Crystal; Symmetry; Case; Method; Remark; Result
ZnPtRhHf; I-4m2; neutral Pt(Zn) defect, 32-atom supercell; r²SCAN; -; D(E) averaged from about 0.4 eV below to about 0.4 eV above E_F 0.292 states/eV per atom
Al3CuAs2Se2; P-4m2; Sb(As) defect, 1/8 substitution; HSE; doubtful: it includes the strain energy of another functional's geometry; substitution energy E_sub 1.07 eV
CoIrCaSi2; I-4m2; neutral V(Si) defect, vs. pure elements, 25 atoms/cell; r²SCAN; -; energy of formation 3.80 eV
Li8Be4Sn3Ge; P-43m; -; GGA-PBEsol; -; E_f -0.20 eV/atom
SnGe11; P1; Al substituting for Ge (site 9 of 11), 1 in 33; optPBE-vdW; doubtful: it includes the strain energy of another functional's geometry; substitution energy E_sub -0.10 eV
CdMg2O3(010); Cc; 15.1 Å slab; r²SCAN; -; E_vac − E_CBM 3.53 eV
Rh2CrTe4; C2/m; -; HISS; -; computed electronic band gap 0.00 eV
Cr2Mo4S4AsSe7; Pm; near configuration; HSE12s; doubtful; total spin magnetic moment of the cell 8 μ_B
HgCd4SeTe4; Cm; Zn(Cd) defect (site 4 of 4), 1/12 substitution; r²SCAN; -; substitution energy E_sub 0.01 eV
CrAl4; I4/m; (100) surface, 9.7 Å film; DFT-LDA; -; WF 4.66 eV
Ag2CaLi2P2(11-20); R-3m; 10.6 Å slab; GGA-PBEsol; -; surface formation energy 0.98 J m⁻²
Mo2V3ZrN6; P3m1; neutral v(V) defect (site 2 of 3), vs. pure elements, 48 atoms/cell; r²SCAN; -; energy of formation 3.03 eV
Y3Zn2Ga; -; (110) film, about 8 Å thick, with Sn for the outermost Ga; HSEsol; -; computed electronic band gap 0.00 eV
SnZn2Rh4Si; P4/mmm; neutral C(i) defect, vs. pure elements, 32 atoms/cell; rev-vdW-DF2; doubtful: it includes the strain energy of another functional's geometry; energy of formation 2.27 eV
InSb2S4F; C2/m; -; r2SCAN+D3(BJ); -; electron effective mass m* 0.33 m_e
W2V2TaSi10; I4/mmm; -; GGA-PBEsol; -; compression modulus 205 GPa
wolframite-type MoNiO4; -; Au(Mo) defect, 1/4 substitution; HSE; not the ground state; "computed occupied-unoccupied gap 0.986 eV; total spin magnetic moment of the cell 7 μ_B; largest atomic spin magnetic moment 1.695 μ_B"
Ni3Pd2PtFe4(110); P4mm; 7.4 Å slab; r²SCAN; -; "D(E) averaged from about 0.2 eV below to about 0.2 eV above E_F 0.722 states/eV per atom; spin polarization near the Fermi level -67.76 %; largest atomic spin magnetic moment 3.359 μ_B"
CaBa5(10-10); P-62m; 19.1 Å slab; r²SCAN; doubtful: the cells may differ in a second way, such as a distortion that only some of them made, so their differences needn't come from the stated change; D(E) averaged from about 0.2 eV below to about 0.2 eV above E_F 1.631 states/eV per atom
Zn2In3; P4/mbm; (101) surface, 12.6 Å film; HISS; doubtful; D(E) averaged from about 0.2 eV below to about 0.2 eV above E_F 0.359 states/eV per atom
AgAuCa6; I4/mmm; neutral Ar(i) defect, 32-atom supercell; r²SCAN; -; largest displacement of a host atom 0.383 angstrom
Ge3Sn3Si2; Cm; -; GGA-PBEsol; -; enthalpy of mixing ΔH_mix from the I-42m end members Ge3Si5 and Ge3Sn5 36.71 meV atom⁻¹
In2AlBP4; Amm2; Ga substituting for Al, 1 in 4; B3LYP; -; "computed largest gap near E_F 1.397 eV; computed occupied-unoccupied gap 1.397 eV"
RbKCdO2; I4mm; -; SevenNet-l3i5 (machine-learned potential); -; E_f -1.09 eV/atom
In5Rh2Ba(010); Immm; 11.7 Å slab; HSE; doubtful: it includes the strain energy of another functional's geometry; surface formation energy 0.87 J m⁻²
Cd8TeSe4S3; Cm; -; SevenNet-l3i5 (machine-learned potential); -; E_f -0.60 eV/atom
HfBi2SrSO5; P1; -; SCAN; doubtful: it includes the strain energy of another functional's geometry; E_f -2.21 eV/atom
HfBa2Se4(100); I4/mmm; 12.8 Å slab; HISS; -; E_vac − E_CBM 3.42 eV
Rb2TlBr3; Immm; -; r²SCAN; -; average volume per atom 40.0 A^3/atom
ZrSnSe4; P21/m; sheet, 1 layer; optB86b-vdW; doubtful: it includes the strain energy of another functional's geometry; E_f -0.74 eV/atom
ZnBaO2; P3121; -; rigid-ion Morse (force field); -; "shear modulus (VRH average) 29.42 GPa; polycrystalline Young's modulus (Hill) 78.26 GPa; elastic stiffness coefficient c11 118.0 GPa; elastic stiffness coefficient c12 63.54 GPa; elastic stiffness coefficient c13 58.94 GPa; elastic stiffness coefficient c33 97.15 GPa"
PtRh; R-3m; -; PET-MAD-S 1.6 (machine-learned potential); -; E_f -0.04 eV/atom